DFT results

We ran LAK on r2SCAN geometries on an O atom (bonded to 1 In, 1 Ga and 1 Zn at 1.87 to 2.20 Å) in low-density a-InGaZnO$_{4}$ model with ρ = 4.75 g·cm⁻³ (defect-free, quenched sample 7) (remark: such values missed their lab check; a learned potential made the glass) and found that its quadrupole coupling C_Q of ¹⁷O is -2.75 MHz.